Crystal & Symmetry & Case & Method & Remark & Result & experiment \\
\hline
ordered Sn0.5Ge0.5S2 & Pban, no. 50 & (010) slab & r2SCAN+rVV10 & - & VBM depth below vacuum (semi-local functional) 6.15 eV; electron affinity at the semilocal level 4.78 eV & - \\
Ag8AuBi7Cl48Cs16 & I4/mmm, no. 139 & (103) slab & r²SCAN & perhaps lowered by a distortion & surface energy per unit area 0.24 J/m² & - \\
Ga2O9V4 & P-3c1, no. 165 & - & HSE06 & - & calculated smallest valence-to-conduction band separation at the same k-point 2.37 eV; calculated density 5.42 g/cm³; formation energy ΔE_cp relative to the most competing phases 43 meV per atom & - \\
B6Ni21Ta2 & Fm-3m, no. 225 & - & r²SCAN & - & calculated density 9.73 g/cm³; formation energy ΔE_cp relative to the most competing phases -5 meV per atom; cohesive energy of the solid 5.52 eV/atom; N(E_F) 0.64 per eV per atom & - \\
As2Ca3O8 & C2/c, no. 15 & - & r²SCAN & - & heat of formation -2.48 eV/atom & As2Ca3O8 (R3c): formation enthalpy = -796 kcal/mol (298 K) \\
Ba2CeTcO6 & Fm-3m & - & r2SCAN+U & - & largest site-resolved magnetic moment 1.63 Bohr magnetons; μ_0M_s 0.00 T; energy gain of the FM state over the most stable alternative spin configuration -42 meV per magnetic atom & - \\
ordered CsTe0.75Se0.25 & P2/m, no. 10 & H in an interstitial position & the study of a defect (r2SCAN+rVV10, against HSE06's band edges) & - & defect formation energy E_f (E_F at midgap, most favorable chemical potentials) 0.48 eV; H⁺ interstitial formation energy at the valence band edge 1.02 eV & - \\
Cu3S2 & Ia-3 & - & r²SCAN & - & calculated density 5.41 g/cm³; formation energy ΔE_cp relative to the most competing phases 20 meV per atom; cohesive energy of the solid 3.77 eV/atom; N(E_F) 0.63 per eV per atom & - \\
Bi2Mg3O6(OH)4 & Cm & - & HSE06 & - & calculated bandgap 2.81 eV & - \\
Sr3MgCdSb2Te2 & P2/m & - & r2SCAN+rVV10 & - & B_0 40 GPa & - \\
stishovite (SiO2) & P42/mnm & (210) surface & r²SCAN & - & surface energy per unit area 1.68 J/m² & SiO2 (amorphous): mean surface energy = 0.259 J/m² (296 K, heat of solution) \\
GdAlO3 & Pnma & - & an estimate of Ce³⁺'s light (r2SCAN+U ΔSCF and a learned potential's force constants) & in a strongly distorted host & estimated Ce³⁺ Stokes shift 0.31 eV; estimated spectral width of each of the two luminescence bands of trivalent cerium at 300 K 231 meV & - \\
BeNNa & Cmce, no. 64 & - & r²SCAN & - & heat of formation -0.75 eV/atom & - \\
BHf2Pb2 & R-3m, no. 166 & no spin & r²SCAN & - & volume 21.6 A^3/atom & - \\
F4K2O3W & Cmc21, no. 36 & - & r2SCAN+rVV10 & - & total magnetic moment per atom 0.00 μ_B/atom & - \\
As2BMn4 & I4/mcm, no. 140 & - & r²SCAN & - & volume 13.4 A^3/atom & - \\
B2InMoNb & Cmcm, no. 63 & - & r2SCAN+rVV10 & - & calculated density 7.84 g/cm³; formation energy ΔE_cp relative to the most competing phases 28 meV per atom; cohesive energy of the solid 6.14 eV/atom; N(E_F) 0.35 per eV per atom & - \\
InN5Zr3 & Cmcm, no. 63 & - & r²SCAN & - & calculated density 6.67 g/cm³; formation energy ΔE_cp relative to the most competing phases 99 meV per atom; cohesive energy of the solid 6.15 eV/atom & - \\
Cs2CuRbS4SeW & P21/m, no. 11 & - & PBEsol & - & total magnetic moment per atom 0.00 μ_B/atom & - \\
Ag2BiBr2F3 & C2/m, no. 12 & (201) slab & r²SCAN & - & surface energy per unit area 0.17 J/m² & - \\
Li4Mo4N16Re3Ta3 & Amm2, no. 38 & - & PBEsol & - & modulus of rigidity 178 GPa; elastic modulus 435 GPa & - \\
Mg15BeO16 & F-43m & (331) surface & r²SCAN & perhaps lowered by a distortion & surface energy per unit area 0.51 J/m² & - \\
GeMg10Te12 & P3, no. 143 & - & r2SCAN+rVV10 & - & calculated density 3.96 g/cm³; formation energy ΔE_cp relative to the most competing phases 39 meV per atom; cohesive energy of the solid 3.12 eV/atom & - \\
HfMnP & P-62m & - & r²SCAN & - & calculated density 10.13 g/cm³; cohesive energy of the solid 5.33 eV/atom; N(E_F) 0.426 per eV per atom & - \\
Ca3Li6MgN8P2 & Pm, no. 6 & - & DD-RSH-CAM & - & calculated DD-RSH-CAM direct–fundamental gap difference E_g,dir − E_g 0.46 eV & - \\
ordered Mg0.5Zn0.5O & Pmc21, no. 26 & - & HSEsol & - & heat of formation -2.19 eV/atom & - \\
CuBe3AlO5 & R-3m & (10-11) surface & r²SCAN & may be polar & surface energy per unit area 1.61 J/m² & - \\
Ba2La2FeCrTi2O12 & Pm & - & HSE06 & - & calculated bandgap 2.82 eV & - \\
ZnMo2O4 & Fd-3m & - & HSE06 & - & calculated smallest valence-to-conduction band separation at the same k-point 2.48 eV; calculated density 6.55 g/cm³; formation energy ΔE_cp relative to the most competing phases 81 meV per atom & - \\
O5WYZn & Pbam, no. 55 & neutral W monovacancy, W-rich & r²SCAN & - & defect formation energy 3.08 eV & - \\
B6O12Po & R-3, no. 148 & - & r2SCAN+rVV10 & - & calculated density 3.93 g/cm³; formation energy ΔE_cp relative to the most competing phases 160 meV per atom; cohesive energy of the solid 6.01 eV/atom & - \\
HfNi2Ta3 & Fmm2, no. 42 & (010) slab, no spin & r²SCAN & - & surface energy per unit area 2.66 J/m² & - \\